crystal; system; method; remark; Q − Q_self for the vacancy hop, with Ta as the self-diffusing atom (barrier difference less binding) [eV]
Nb on Ta's site in amorphous Ir45Ta55; mean over sites; RPBE on r²SCAN geometries; "the same calculation in r2SCAN missed its lab check; a learned potential made the glass; only 2 sites gave a value; sites were chosen for an easy hop of the host's atom"; -0.12
amorphous Ni50Ta50 with one Ta atom replaced by Nb; arithmetic mean over sites; RPBE on r²SCAN geometries; "the same calculation in r2SCAN missed its lab check; a learned potential made the glass; only 1 site gave a value; sites were chosen for an easy hop of the host's atom"; -0.08